We ran r2SCAN on MnRhPt$_6$ in No. 123 and found that its mean Bader basin volume (Mn) is 9.6 Å³, its mean Bader basin volume (Rh) is 13.4 Å³ and its mean Bader basin volume (Pt) is 16.2 Å³. When Sr$_2$As$_2$S$_5$ in No. 29 is calculated with r2SCAN, the mean Bader basin volume (Sr) is 19.6 Å³, the mean Bader basin volume (As) is 17.5 Å³ and the mean Bader basin volume (S) is 29.8 Å³. We ran r2SCAN on CsH3P2O6 in P-1 and found that its mean Bader basin volume (Cs) is 37.6 Å³, its mean Bader basin volume (H) is 1.2 Å³, its mean Bader basin volume (P) is 5.7 Å³ and its mean Bader basin volume (O) is 18.9 Å³. We ran r2SCAN on VCr$_2$Si in No. 131 and found that its mean Bader basin volume (V) is 9.9 Å³, its mean Bader basin volume (Cr) is 11.0 Å³ and its mean Bader basin volume (Si) is 15.1 Å³. We ran r²SCAN+rVV10 on RbLiLa$_2$Te$_4$ in No. 63 and found that its mean Bader basin volume (Rb) is 29.8 Å³, its mean Bader basin volume (Li) is 3.9 Å³, its mean Bader basin volume (La) is 23.9 Å³ and its mean Bader basin volume (Te) is 52.3 Å³. We ran r2SCAN on BaYAg$_2$ in No. 123 and found that its mean Bader basin volume (Ba) is 29.8 Å³, its mean Bader basin volume (Y) is 17.5 Å³ and its mean Bader basin volume (Ag) is 33.0 Å³. We ran r2SCAN on Ti6NbZn in P4/mmm and found that its mean Bader basin volume (Ti) is 14.7 Å³, its mean Bader basin volume (Nb) is 26.1 Å³ and its mean Bader basin volume (Zn) is 21.6 Å³. When Hg2(HF2)F4 in C2/m is calculated with r2SCAN, the mean Bader basin volume (Hg) is 17.9 Å³, the mean Bader basin volume (H) is 0.9 Å³ and the mean Bader basin volume (F) is 16.6 Å³. When CuGa$_2$ in No. 225 is calculated with r2SCAN, the mean Bader basin volume (Cu) is 14.8 Å³ and the mean Bader basin volume (Ga) is 16.4 Å³. When C$_2$H$_8$Li$_2$N$_{10}$O$_3$ in No. 2 is calculated with r²SCAN+rVV10, the mean Bader basin volume (Li) is 3.1 Å³, the mean Bader basin volume (C) is 4.8 Å³, the mean Bader basin volume (O) is 19.5 Å³, the mean Bader basin volume (N) is 13.0 Å³ and the mean Bader basin volume (H) is 2.3 Å³. We ran r2SCAN on CuSeS in P2/m and found that its mean Bader basin volume (Cu) is 11.7 Å³, its mean Bader basin volume (Se) is 22.2 Å³ and its mean Bader basin volume (S) is 20.3 Å³. When Ru$_3$IrGa$_4$ in No. 47 is calculated with r2SCAN, the mean Bader basin volume (Ru) is 16.1 Å³, the mean Bader basin volume (Ir) is 18.1 Å³ and the mean Bader basin volume (Ga) is 10.5 Å³. When Pd$_6$Au$_5$Ge in No. 71 is calculated with r2SCAN, the mean Bader basin volume (Pd) is 15.2 Å³, the mean Bader basin volume (Au) is 17.8 Å³ and the mean Bader basin volume (Ge) is 12.3 Å³. We ran r2SCAN on Ni$_2$AuAl$_2$ in No. 127 and found that its mean Bader basin volume (Ni) is 16.9 Å³, its mean Bader basin volume (Au) is 19.7 Å³ and its mean Bader basin volume (Al) is 6.0 Å³. We ran r²SCAN+U on BaNd$_2$CoO$_5$ in No. 71 and found that its mean Bader basin volume (Ba) is 24.2 Å³, its mean Bader basin volume (Nd) is 16.4 Å³, its mean Bader basin volume (Co) is 9.1 Å³ and its mean Bader basin volume (O) is 13.8 Å³. When LaSc2Zn6 in P6/mmm is calculated with r2SCAN, the mean Bader basin volume (La) is 21.6 Å³, the mean Bader basin volume (Sc) is 12.8 Å³ and the mean Bader basin volume (Zn) is 20.5 Å³. We ran r2SCAN on CaCuAlSi$_2$ in No. 119 and found that its mean Bader basin volume (Ca) is 13.4 Å³, its mean Bader basin volume (Cu) is 15.8 Å³, its mean Bader basin volume (Al) is 7.5 Å³ and its mean Bader basin volume (Si) is 24.9 Å³. We ran r2SCAN on CaZrAl$_4$ in No. 216 and found that its mean Bader basin volume (Ca) is 13.1 Å³, its mean Bader basin volume (Zr) is 19.2 Å³ and its mean Bader basin volume (Al) is 20.5 Å³. We ran r²SCAN+rVV10 on C$_{12}$H$_{12}$N$_2$O$_7$ in No. 18 and found that its mean Bader basin volume (C) is 8.5 Å³, its mean Bader basin volume (H) is 3.8 Å³, its mean Bader basin volume (O) is 17.7 Å³ and its mean Bader basin volume (N) is 13.9 Å³. We ran r2SCAN on AgZn$_3$GaS$_5$ in No. 1 and found that its mean Bader basin volume (Ag) is 21.5 Å³, its mean Bader basin volume (Zn) is 13.2 Å³, its mean Bader basin volume (Ga) is 12.4 Å³ and its mean Bader basin volume (S) is 26.0 Å³. We ran r2SCAN on ScMg$_2$Hf in No. 99 and found that its mean Bader basin volume (Sc) is 15.1 Å³, its mean Bader basin volume (Mg) is 19.2 Å³ and its mean Bader basin volume (Hf) is 37.3 Å³. When K$_3$PdHS$_2$O$_6$Cl$_2$ in No. 36 is calculated with r2SCAN, the mean Bader basin volume (K) is 20.7 Å³, the mean Bader basin volume (Pd) is 21.4 Å³, the mean Bader basin volume (H) is 1.1 Å³, the mean Bader basin volume (S) is 6.9 Å³, the mean Bader basin volume (Cl) is 34.0 Å³ and the mean Bader basin volume (O) is 17.7 Å³. When FrHS$_2$O$_7$ in No. 2 is calculated with r2SCAN, the mean Bader basin volume (Fr) is 41.6 Å³, the mean Bader basin volume (H) is 1.3 Å³, the mean Bader basin volume (S) is 3.9 Å³ and the mean Bader basin volume (O) is 17.6 Å³. When Cu2Sb-type MnAlGe in P4/nmm is calculated with r2SCAN, the mean Bader basin volume (Mn) is 12.8 Å³, the mean Bader basin volume (Al) is 8.4 Å³ and the mean Bader basin volume (Ge) is 23.3 Å³.